Calculated properties

- fluorinated monoclinic HfO$_{2}$($\bar{1}$11) surface (18.3 F/nm²), surface F atom (bonded to Hf; 0.5 Å below the adsorbate-free surface's top heavy atom) beside intact adsorbed WF6, at a coverage of 0.76/nm²: HSE06 ΔSCF on r²SCAN+rVV10 geometries (remark: its lab check passed, but had no case like this; the surface is metastable, as it has a lower form; a bond of the surface opens) F 1s core-level binding energy (CLBE, from the surface's pre-adsorption vacuum level, aligned to one measured peak) 691.20 eV